- germanium (111), monolayer hydrogen-terminated (one H per top Ge atom), after 2.4 H per nm² are replaced by chlorine, 1.25 nm² supercell: r2SCAN+rVV10 (remark: this method missed its lab check on level shifts) VBM of the upper half of the slab vs. vacuum -5.37 eV, lowest unoccupied state in the upper half of the slab, referenced to the vacuum level -4.58 eV